Computed values

Q: What does r²SCAN give for SrCuSb (P6₃/mmc)?
A: The volume is 26.2 Å³ per atom.